## amorphous In-Ga-O with In:Ga = 1:2, O atom (neighbours Ga at 1.88 Å (which has 5 O), Ga at 2.01 Å (6 O), In at 2.17 Å (6 O), In at 2.34 Å (6 O); 2.69 Å from the defect) at an O vacancy (charge +2; the missing O was bonded to 1 In and 2 Ga; nearest metals Ga at 2.1 Å, In at 2.1 Å, Ga at 2.2 Å, Ga at 2.6 Å and Ga at 3.4 Å)
LAK on r2SCAN geometries results
remark: such values missed their lab check; a learned potential made the glass
nuclear quadrupole coupling constant C_Q of ¹⁷O: 0.58 MHz
asymmetry parameter η of the electric field gradient tensor: 0.38

## amorphous Ga-Zn oxide (Ga:Zn = 2:1), O atom (bonded to 2 Ga and 2 Zn; 3.40 Å from the defect) at interstitial H (charge +1; as a hydroxyl; nearest metals Zn at 2.4 Å, Ga at 2.4 Å, Ga at 2.5 Å, Zn at 2.6 Å and Ga at 2.7 Å)
HSE06 on r2SCAN geometries results
remark: such values missed their lab check; a learned potential made the glass
nuclear quadrupole coupling constant C_Q of ¹⁷O: -2.71 MHz

## amorphous In-Zn-O with In:Zn = 2:1, O atom (bonded to 3 In; 3.34 Å from the defect) at an O vacancy with one H 3.3 Å away (charge -1; as H on metal; the missing O was bonded to 3 In and 1 Zn; the metals nearest to the vacant site are In at 1.8 Å, In at 1.9 Å, In at 2.0 Å, In at 3.4 Å and In at 3.5 Å)
HSE06 on r2SCAN geometries results
remark: such values missed their lab check; a learned potential made the glass; metals trap two of the electrons, and in HSE06 such forms are almost never as stable as charge +1
nuclear quadrupole coupling constant C_Q of ¹⁷O: 3.63 MHz

## amorphous Ga-Zn oxide (Ga:Zn = 1:5), O atom (bonded to 1 Ga and 3 Zn; 3.66 Å from the defect) at an O vacancy holding one H (charge +1; as H on metal; the missing O was bonded to 2 Ga and 1 Zn; nearest metals Ga at 1.7 Å, Zn at 2.0 Å, Ga at 2.9 Å, Zn at 3.1 Å and Ga at 3.4 Å)
HSE06 on r2SCAN geometries results
remark: such values missed their lab check; a learned potential made the glass
nuclear quadrupole coupling constant C_Q of ¹⁷O: -2.96 MHz

## amorphous In-Ga-O with In:Ga = 2:1, O atom (bonded to 3 In and 1 Ga; 3.24 Å from the defect) at an O vacancy (charge 0; the missing O was bonded to 2 In and 2 Ga; nearest metals In at 1.7 Å, Ga at 1.7 Å, In at 2.1 Å, Ga at 2.9 Å and Ga at 3.6 Å)
r2SCAN results
remark: such values missed their lab check; a learned potential made the glass; includes a lasting rearrangement of the glass
nuclear quadrupole coupling constant C_Q of ¹⁷O: -2.59 MHz
asymmetry parameter η of the electric field gradient tensor: 0.46

## non-crystalline In–Ga–Zn oxide with [In]:[Ga]:[Zn] = 4:1:1, O atom (bonded to 3 In and 1 Zn; 2.77 Å from the defect) at an O vacancy (charge 0; the missing O was bonded to 4 In; nearest metals In at 1.8 Å, In at 2.1 Å, In at 2.2 Å, In at 2.8 Å and In at 3.5 Å)
r2SCAN results
remark: such values missed their lab check; a learned potential made the glass; includes a lasting rearrangement of the glass
nuclear quadrupole coupling constant C_Q of ¹⁷O: -1.86 MHz
asymmetry parameter η of the electric field gradient tensor: 0.43

## amorphous In-Zn-O with In:Zn = 1:1, O atom (bonded to 3 In; 3.56 Å from the defect) at an O vacancy (charge 0; the missing O was bonded to 3 In and 1 Zn; nearest metals Zn at 1.6 Å, In at 2.0 Å, In at 2.0 Å, In at 2.9 Å and In at 3.1 Å)
LAK on r2SCAN geometries results
remark: such values missed their lab check; a learned potential made the glass
nuclear quadrupole coupling constant C_Q of ¹⁷O: 5.23 MHz

## non-crystalline In–Ga–Zn oxide with [In]:[Ga]:[Zn] = 1:2:1, O atom (bonded to 2 In and 1 Ga at 1.81 to 2.12 Å), sample 5, generated by quenching, no defect introduced
HSE06 on r2SCAN geometries results
remark: such values missed their lab check; a learned potential made the glass
nuclear quadrupole coupling constant C_Q of ¹⁷O: 4.59 MHz

## glassy In<sub>2</sub>O<sub>3</sub>, O atom (bonded to 4 In; 1.75 Å from the defect) at interstitial H (charge -1; as a hydroxyl; nearest metals In at 2.3 Å, In at 2.6 Å, In at 2.7 Å, In at 2.9 Å and In at 3.0 Å)
HSE06 on r2SCAN geometries results
remark: such values missed their lab check; a learned potential made the glass; metals trap two of the electrons, and in HSE06 such forms are almost never as stable as charge +1; includes a lasting rearrangement of the glass
nuclear quadrupole coupling constant C_Q of ¹⁷O: -2.36 MHz

## low-density amorphous InGaZnO<sub>4</sub> (5.53 g/cm³), O atom (bonded to 2 In and 1 Ga; 2.78 Å from the defect) at an O vacancy with one H 3.2 Å away (charge -1; as H on metal; the missing O was bonded to 3 In and 1 Ga; the metals nearest to the vacant site are Zn at 1.4 Å, In at 1.8 Å, In at 2.3 Å, Ga at 3.0 Å and Ga at 3.5 Å)
HSE06 on r2SCAN geometries results
remark: such values missed their lab check; a learned potential made the glass; metals trap two of the electrons, and in HSE06 such forms are almost never as stable as charge +1; includes a lasting rearrangement of the glass; the sign means little, as η is near 1
nuclear quadrupole coupling constant C_Q of ¹⁷O: -4.82 MHz

## amorphous In-Zn-O with In:Zn = 1:5, O atom (bonded to 2 In and 2 Zn; 3.37 Å from the defect) at an O vacancy holding two H (charge +2; as one H on metal and a hydroxyl; the missing O was bonded to 4 Zn; nearest metals Zn at 1.9 Å, Zn at 2.0 Å, Zn at 2.2 Å, Zn at 2.4 Å and Zn at 2.7 Å)
r2SCAN results
remark: such values missed their lab check; a learned potential made the glass
nuclear quadrupole coupling constant C_Q of ¹⁷O: -2.39 MHz
asymmetry parameter η of the electric field gradient tensor: 0.46

## amorphous In-Ga-O with In:Ga = 1:5, O atom (bonded to 3 Ga at 1.87 to 1.90 Å), sample 5, generated by quenching, no defect introduced
HSE06 on r2SCAN geometries results
remark: such values missed their lab check; a learned potential made the glass
nuclear quadrupole coupling constant C_Q of ¹⁷O: 5.80 MHz

## amorphous In-Ga-Zn oxide (In:Ga:Zn = 3:1:2), O atom (bonded to 3 In and 1 Zn; 3.37 Å from the defect) at an O vacancy (charge +2; the missing O was bonded to 2 In, 1 Ga and 1 Zn; nearest metals In at 1.9 Å, Ga at 2.0 Å, In at 2.6 Å, In at 2.9 Å and Zn at 3.2 Å)
r2SCAN results
remark: such values missed their lab check; a learned potential made the glass; includes a lasting rearrangement of the glass
nuclear quadrupole coupling constant C_Q of ¹⁷O: 2.24 MHz
asymmetry parameter η of the electric field gradient tensor: 0.78

## amorphous In-Ga-Zn oxide (In:Ga:Zn = 3:1:1), O atom (bonded to 1 In, 1 Ga and 2 Zn; 3.91 Å from the defect) at an O vacancy holding one H (charge -1; as H on metal; the missing O was bonded to 2 In and 1 Ga; nearest metals In at 2.0 Å, Ga at 2.2 Å, In at 2.3 Å, In at 3.4 Å and Ga at 3.6 Å)
r2SCAN results
remark: such values missed their lab check; a learned potential made the glass; metals trap two of the electrons, and in HSE06 such forms are almost never as stable as charge +1
nuclear quadrupole coupling constant C_Q of ¹⁷O: -2.10 MHz
asymmetry parameter η of the electric field gradient tensor: 0.57

## amorphous In-Ga-O with In:Ga = 1:1, O atom (bonded to 2 In and 1 Ga; 2.25 Å from the defect) at an O vacancy (charge +2; the missing O was bonded to 1 In and 2 Ga; nearest metals Ga at 2.1 Å, In at 2.3 Å, Ga at 2.4 Å, Ga at 3.0 Å and In at 3.5 Å)
HSE06 on r2SCAN geometries results
remark: such values missed their lab check; a learned potential made the glass
nuclear quadrupole coupling constant C_Q of ¹⁷O: 5.24 MHz

## amorphous In-Zn oxide (In:Zn = 1:3), O atom (bonded to 3 In and 1 Zn at 1.92 to 2.28 Å), defect-free, quenched sample 7
r2SCAN results
remark: such values missed their lab check; a learned potential made the glass
nuclear quadrupole coupling constant C_Q of ¹⁷O: -1.78 MHz
asymmetry parameter η of the electric field gradient tensor: 0.65

## glassy Ga<sub>2</sub>O<sub>3</sub>, O atom (bonded to 3 Ga; 3.62 Å from the defect) at an O vacancy holding one H (charge -1; as H on metal; the missing O was bonded to 3 Ga; nearest metals Ga at 1.7 Å, Ga at 1.9 Å, Ga at 2.1 Å, Ga at 3.1 Å and Ga at 3.3 Å)
r2SCAN results
remark: such values missed their lab check; a learned potential made the glass; metals trap two of the electrons; includes a lasting rearrangement of the glass
nuclear quadrupole coupling constant C_Q of ¹⁷O: 5.81 MHz
asymmetry parameter η of the electric field gradient tensor: 0.52

## amorphous Ga-Zn-O with Ga:Zn = 5:1, O atom (bonded to 3 Ga; 3.02 Å from the defect) at interstitial H (charge -1; as H on metal; nearest metals Ga at 1.6 Å, Ga at 2.6 Å, Ga at 2.7 Å, Ga at 2.8 Å and Zn at 2.9 Å)
HSE06 on r2SCAN geometries results
remark: such values missed their lab check; a learned potential made the glass; usually not the lowest form at this charge
nuclear quadrupole coupling constant C_Q of ¹⁷O: 5.75 MHz

## non-crystalline In–Ga–Zn oxide with [In]:[Ga]:[Zn] = 1:1:2, O atom (bonded to 1 Ga and 2 Zn at 1.81 to 1.94 Å), sample 7, generated by quenching, no defect introduced
r2SCAN results
remark: such values missed their lab check; a learned potential made the glass
nuclear quadrupole coupling constant C_Q of ¹⁷O: 4.83 MHz
asymmetry parameter η of the electric field gradient tensor: 0.43

## non-crystalline In–Ga–Zn oxide with [In]:[Ga]:[Zn] = 2:1:3, O atom (bonded to 2 Ga and 1 Zn at 1.81 to 1.99 Å), sample 3, generated by quenching, no defect introduced
HSE06 on r2SCAN geometries results
remark: such values missed their lab check; a learned potential made the glass
nuclear quadrupole coupling constant C_Q of ¹⁷O: 5.17 MHz

## amorphous Ga-Zn-O with Ga:Zn = 1:1, O atom (bonded to 1 Ga and 2 Zn at 1.80 to 1.94 Å) (the lower in coupling of 2 such), sample 7, generated by quenching, no defect introduced
HSE06 on r2SCAN geometries results
remark: such values missed their lab check; a learned potential made the glass
nuclear quadrupole coupling constant C_Q of ¹⁷O: 3.92 MHz

## amorphous Ga-Zn oxide (Ga:Zn = 1:2), O atom (bonded to 1 Ga and 2 Zn; 3.82 Å from the defect) at an O vacancy (charge +2; the missing O was bonded to 1 Ga and 3 Zn; nearest metals Zn at 2.3 Å, Zn at 2.4 Å, Zn at 2.7 Å, Ga at 3.0 Å and Ga at 3.5 Å)
r2SCAN results
remark: such values missed their lab check; a learned potential made the glass
nuclear quadrupole coupling constant C_Q of ¹⁷O: 5.47 MHz
asymmetry parameter η of the electric field gradient tensor: 0.53

## amorphous In-Ga-Zn oxide (In:Ga:Zn = 3:2:1), O atom (bonded to 1 In and 2 Ga; 3.14 Å from the defect) at an O vacancy holding one H (charge -1; as H on metal; the missing O was bonded to 1 In, 1 Ga and 1 Zn; nearest metals Zn at 1.9 Å, Ga at 1.9 Å, In at 2.2 Å, Ga at 3.2 Å and In at 3.7 Å)
HSE06 on r2SCAN geometries results
remark: such values missed their lab check; a learned potential made the glass; metals trap two of the electrons, and in HSE06 such forms are almost never as stable as charge +1
nuclear quadrupole coupling constant C_Q of ¹⁷O: 5.22 MHz

## amorphous In-Ga-Zn oxide (In:Ga:Zn = 2:3:1), O atom (bonded to 2 In, 1 Ga and 1 Zn at 1.86 to 2.45 Å), defect-free, quenched sample 8
r2SCAN results
remark: such values missed their lab check; a learned potential made the glass
nuclear quadrupole coupling constant C_Q of ¹⁷O: -1.19 MHz
asymmetry parameter η of the electric field gradient tensor: 0.86